At the DFT-HSE06 level, Zr₆CSb (R-3) (same cell size and shape as Ti₆CSb) shows a calculated band gap of 0.0 eV. At the DFT-HSE06 level, SrLaS2F (P4/nmm) shows a volumetric mass density of 4.234 g/cc, an average nearest-neighbor distance of 2.625 Å, an a of 4.115 Å, a unit-cell parameter c of 14.35 Å and a Sr-site bond length averaged over the 4 nearest neighbours of 2.488 Å.